Simulation summary

formula & case & theory & remark & log10 of the forward rate constant in s⁻¹ (200 °C) & log10 of the forward rate constant in s⁻¹ (300 °C) & log10 of the forward rate constant in s⁻¹ (400 °C) & log10 of the backward rate constant in s⁻¹ (300 °C, per site at unit coverages) & log10 of the reaction probability per collision from the gas (300 °C, if the layer doesn't block it) \\
\hline
H$_{2}$(ads) → 2 H(ads) on Ru(0001) with 7.9 preadsorbed O atoms per nm² & surface cell area 1.02 nm² & harmonic transition-state theory on r²SCAN+rVV10//rev-vdW-DF2 & the same calculation in rev-vdW-DF2 missed its lab check on clean surfaces' barriers & 11.9 & 12.1 & 12.2 & 11.0 & 0.0 \\